Computed values

| Compound | Case | Theory | Remark | Result |
|---|---|---|---|---|
| clean (0001)-oriented α-Al2O3 surface | surface O atom (bonded to 2 Al, and to Si of the adsorbate; 0.4 Å above the adsorbate-free surface's top heavy atom) beside intact adsorbed SiHCl3, coverage 0.73 per nm² | r2SCAN ΔSCF on r2SCAN+rVV10 geometries | its lab check passed, but had no case like this; at best metastable, as a reacted form is lower; a bond of the surface opens | O 1s core ionization energy (relative to the vacuum level of the surface with no adsorbate, calibrated using one experimental peak) 537.25 eV; O 1s core-level shift with respect to the substrate line 1.91 eV; O 1s initial-state shift vs. the substrate line 1.86 eV; O 1s XPS shift due to final-state effects, measured from the substrate's own peak 0.05 eV |
| amorphous SiO2 with 4.1 Si-CH3 groups/nm² | surface O atom (bonded to 2 Si, and to Zr of the adsorbate; 1.5 Å below the adsorbate-free surface's top heavy atom; one of 2 alike) beside intact adsorbed ZrCl4, coverage 0.69 per nm² | PBEsol ΔSCF on r2SCAN+rVV10 geometries | its lab check passed, but had no case like this; one small patch, and a learned potential made the glass; at best metastable, as a reacted form is lower | O 1s core ionization energy (relative to the vacuum level of the surface with no adsorbate, calibrated using one experimental peak) 537.72 eV; O 1s core-level shift with respect to the substrate line 0.42 eV |
| gaseous carbon dioxide (CO2) | O atom (bonded to C; one of 2 alike), isolated molecule | RPBE ΔSCF on r2SCAN+rVV10 geometries | - | O 1s ionization potential (IP, relative to vacuum, aligned to one experimental line) 541.26 eV; O 1s chemical shift referenced to the oxygen atom bonded to 2 H in the free H2O molecule 1.36 eV |
| a-InGaZnO4 with OH coverage of 6.9 nm⁻² | O atom (in CH4GaO; bonded to H and Ga, and to Ga of the surface) of the adsorbed product of the step O-GaMe2* + H2O → O-GaMe(OH)* + CH4 (earlier: GaMe3 binds at O-H and loses Me as CH4), coverage 0.86 per nm² | HSE06 ΔSCF on r2SCAN+rVV10 geometries | its lab check passed, but had no case like this; one small patch, and a learned potential made the glass; the surface is metastable, as it has a lower form; the product may have lower forms | O 1s core ionization energy (relative to the vacuum level of the surface with no adsorbate, calibrated using one experimental peak) 537.69 eV; O 1s core-level shift with respect to the substrate line 3.16 eV |